Simulation summary

| Formula | Space group | System | Method | Isomeric shift of Sn referred to CaSnO<sub>3</sub> or SnO<sub>2</sub> [mm/s] | Electric quadrupole splitting at the tin nucleus [mm/s] | Main component V<sub>zz</sub> of the EFG tensor at Sn [×10²¹ V/m²] | η<sub>Q</sub>(Sn) |
|---|---|---|---|---|---|---|---|
| Cu<sub>2</sub>RhSn | #123 | 119Sn Mössbauer spectroscopy | r²SCAN | 1.45 | -0.73 | 8.85 | 0.00 |
| Sr<sub>2</sub>Pb<sub>3</sub>SnSe<sub>6</sub> | #12 | 119Sn Mössbauer spectroscopy | r2SCAN+rVV10 | 3.80 | 0.07 | -0.80 | 0.62 |